First-principles data

- Al<sub>3</sub>Pt<sub>4</sub>Ca<sub>2</sub> (No. 64): r²SCAN mean atomic volume 18 Å³/atom
- Ga<sub>3</sub>ScCa (No. 63): r²SCAN formation energy per atom -0.6 eV atom⁻¹